First-principles data

- gas-phase dissociation RhMeCl2⁻ → RhCl2⁻ + CH3: ωB97M-V//ωB97X-D3(BJ) (remark: not checked against measurements) 0 K dissociation energy 1.88 eV
- amorphous oxide of In and Zn in the atomic ratio 1:3, O atom (bonded to 4 Zn; 3.84 Å from the defect) at interstitial H (charge +1; as a hydroxyl; nearest metals Zn at 2.3 Å, In at 2.7 Å, Zn at 2.7 Å, Zn at 2.8 Å and In at 2.8 Å): r2SCAN meta-GGA (remark: such values missed their lab check; a learned potential made the glass) ¹⁷O QCC (C_Q) 2.30 MHz, ηQ 0.78
- WSi2 (space group I4/mmm), randomly placed interstitial H atoms, 5.8 per 100 lattice sites: r²SCAN on PBEsol geometries approximate W share of the projected DOS at the Fermi level 66 %, approximate Si share of the projected DOS at the Fermi level 34 %, approximate H share of the projected DOS at the Fermi level 0.0 %
- gaseous Hnacnac, name: N,N'-dimethyl-2,4-pentanediimine (enamine): binary-encounter-Bethe (BEB) theory on Hartree-Fock orbitals with an ωB97M-V threshold peak total electron-impact ionisation cross-section 21.7 Å²
- SiClF3 adsorbed on Si-terminated CoSi2(111): RPBE//rev-vdW-DF2 (remark: the same calculation in rev-vdW-DF2 missed its lab check) adsorption energy E_ads (negative = bound) 0.12 eV, reaction energy of formation from gaseous HF, SiH₄, HCl and H₂ -4.04 eV
- tetragonal BTO (space group P4mm, tetragonal), tetragonal perovskite structure, in tension along [110], other stresses relaxed: r2SCAN meta-GGA (remark: in r2SCAN the structure is unstable, or nearly so, even before it's strained) shortest Ba–O bond length at peak stress among bonds present in the unstrained crystal 2.86 Å, maximum Ba–O bond length at peak stress (bonds as defined in the unstrained crystal) 4.00 Å, shortest Ti–O bond length at peak stress among bonds present in the unstrained crystal 1.87 Å, maximum Ti–O bond length at peak stress (bonds as defined in the unstrained crystal) 2.46 Å
- Si₂H₆/Cl/Si₀.₅Ge₀.₅(100)-(2×1) with 1 ML Cl, i.e. one Cl per surface dimer atom, coverage 0.82 per nm², reacted: split into SiH3Cl (with Cl from the surface, unbound) and SiH3 (on Ge), 1 Si-Si bond opened: r²SCAN+rVV10 (remark: not checked against measurements; one random arrangement of the alloy; other products may be lower) reaction energy for chemisorption from the gas, with reaction at the surface (negative = exothermic) -0.91 eV
- amorphous oxide of In and Ga in the atomic ratio 2:1, In atom (neighbours O at 2.11, 2.19, 2.21, 2.23, 2.25, 2.28 and 2.51 Å; nearest metal Ga at 3.02 Å; 3.18 Å from the defect) at interstitial H (charge 0; as H on metal; nearest metals In at 2.1 Å, Ga at 2.7 Å, In at 2.8 Å, In at 3.2 Å and Ga at 3.2 Å): r2SCAN meta-GGA (remark: a learned potential made the glass; the structure isn't a minimum in HSE06; this form is never the stable one in HSE06) local s spin magnetization inside the PAW sphere -0.001 electrons, p contribution to the atom's net spin in its projector augmented-wave (PAW) sphere -0.001 electrons, d-orbital spin population in the atom's PAW sphere 0.000 electrons